First-principles data

| formula | symmetry | system | functional | remark | energy per atom referenced to the Cmcm structure [meV atom⁻¹] |
|---|---|---|---|---|---|
| BrI | F-43m | - | LDA | doubtful: it includes the strain energy of another functional's geometry | 651.7 |
| InTe2 | P-3m1 | - | MS-B86bl | doubtful: it includes the strain energy of another functional's geometry | 40.88 |
| YGe | F-43m | - | RPA@r²SCAN | - | 1156 |
| NTe | Cmcm | started as P21/c | RPA@r²SCAN | - | 0.57 |
| VC | P63/mmc | started as NiAs type | WC | doubtful: it includes the strain energy of another functional's geometry | -191.8 |
| Hf3Fe | P4/mmm | - | LDA+SOC | doubtful: it includes the strain energy of another functional's geometry | 70.16 |